DFT results

- hydroxylated α-cristobalite SiO2(101) (single silanols, 4.9 OH/nm²), band of the Si-O stretch of OH bonded to Si (mixed with the bend of OH bonded to Si; motion of the slab's own bonds; 10 modes per cell) at the reacting site before the step O-H* + HfCp2Cl2 → O-Hf(C5H5)2Cl* + HCl, supercell cross-section 1.6 nm²: r2SCAN+rVV10 (remark: not checked against measurements) IR band intensity per simulation cell (electric field along the surface normal) 840 km/mol
- β-Si3N4(0001) (NH2: 6.0 nm⁻², NH: 6.0 nm⁻²), band of the wag of NH2 bonded to Si (one mode per cell) at the reacting site before the step N-H* + N-Hf(NH2)3* → (N)2Hf(NH2)2* + NH3 (earlier: HfCl4 binds at N-H and loses Cl as HCl, then NH3 replaces the grafted group's Cl with NH2, releasing HCl (three times)), supercell cross-section 1.5 nm²: r2SCAN+rVV10 (remark: not checked against measurements; less sure, as it couples to atoms that were held) IR band intensity per simulation cell (electric field along the surface normal) 4.5 km/mol
- Si(100)-(2×1)-H phase with all dimers doubly occupied as H–Si–Si–H, band of the bend of SiH bonded to three Si (8 modes per cell) at the reacting site before the step Si-H* + Hf(OMe)4 → Si-Hf(OMe)3* + MeOH, supercell cross-section 1.2 nm²: r2SCAN+rVV10 (remark: not checked against measurements) IR band intensity per simulation cell (electric field along the surface normal) 0.9 km/mol
- amorphous InGaZnO4 with 6.9 OH/nm², band of the scissor of SiH2 bonded to two O (one mode per cell) at the reacting site after the step O-H* + O-SiH2(NHtBu)* → (O)2SiH2* + tBuNH2 (earlier: SiH2(NHtBu)2 binds at O-H and loses NHtBu as tBuNH2), supercell cross-section 1.2 nm²: PBEsol (remark: not checked against measurements; one small patch, and a learned potential made the glass; the product may have lower forms; rough, from few k-points) IR band intensity per simulation cell (sum over both field directions parallel to the surface) 190 km/mol
- clean Si0.75Ge0.25(001)-2×1 slab, band of the symmetric P-H stretch of PH2 bonded to Si (one mode per cell) at the reacting site after the step PH3(g) → PH2* + H* (at the two atoms of one dimer (bare Si and bare Si)), supercell cross-section 2.4 nm²: PBEsol (remark: not checked against measurements; the product may have lower forms; rough, from few k-points) IR band intensity per simulation cell (sum over both field directions parallel to the surface) 12 km/mol